[DFT-PBEsol] Mo7W2Ir3Pt3Al9 (space group P1): density of states N(E) averaged over approximately E_F ± 0.4 eV = 0.769 states/eV per atom, Mo3IrPtAl3–W3IrPtAl3 mixing energy (P3 endmembers as reference) = 0.081 meV atom⁻¹
[r2SCAN+SOC] TiAu4 (space group I4/m), (100) face, 12.9 Å thick: vacuum work function = 5.08 eV
[DFT-PBEsol] Eu2SO6 (space group C2/c): lattice parameter along the a axis = 13.56 Å, lattice parameter b = 4.195 Å, lattice constant c = 8.132 Å
[HISS] Nb13Au3 (space group Pmmm), neutral V(Nb) center (site 4 of 6), 32-site supercell: density of states N(E) averaged over approximately E_F ± 0.4 eV = 0.767 states/eV per atom
[AM05] Nb2MoCN2 (space group P3m1), Hf(Nb) center (next to 3 C and 3 N), on 1 of 8 sublattice sites: density of states N(E) averaged over approximately E_F ± 0.4 eV = 0.271 states/eV per atom
[mBEEF] Sc4InSnC2 (space group P-6m2): density of states N(E) averaged over approximately E_F ± 0.4 eV = 0.346 states/eV per atom
[PET-OMat-S (machine-learned potential)] KLi2AcBi2 (space group P-3m1) (remark: without LO-TO splitting): highest-frequency Γ mode without LO–TO splitting = 313 cm-1
[DFT-HSE06] BaCaAg2TeSF2 (space group Imm2): mass density = 5.749 g/cm^3, mean nearest-neighbour (NN) spacing = 2.602 Å, lattice parameter along the a axis = 5.981 Å, lattice parameter b = 6.038 Å, lattice constant c = 18.90 Å, mean nearest-neighbour (NN) distance of tellurium for a coordination number of 4 = 2.842 Å
[r2SCAN+D3(BJ)-ATM] In2Al5P3As4 (space group R3m), Te(P) center (next to 4 Al), on 1 of 9 sublattice sites: substitution energy E_sub = 1.57 eV
[DFT-PBEsol] ordered Hf0.5Zr0.5SSe, ultrathin sheet: electron affinity χ = 5.22 eV
[DFT-PBEsol] BaAlSiH (space group P3m1): cell volume per atom = 20.3 Å^3/atom
[DFT-r2SCAN] PdHg (space group P213): density of states N(E) averaged over approximately E_F ± 0.2 eV = 0.387 states/eV per atom